When a freestanding sheet of Al₂In₃GaTe₂Se₄ is calculated with MACE-MPA-0 (machine-learned potential), the mixing enthalpy ΔH_mix with respect to In₅GaTe₂Se₄ and Al₅GaTe₂Se₄ in the same 2D structure is 3.462 meV/atom.